Compound, Space group, Case, Method, V/N [Å^3/atom]
ZrS2 (zirconium disulfide), P4_2/nmc, -, PET-MAD-S 1.6 (machine-learned potential), 21.1
CuGeO2, P4/nmm, at 7.5 gigapascals, PBEsol+U, 12.8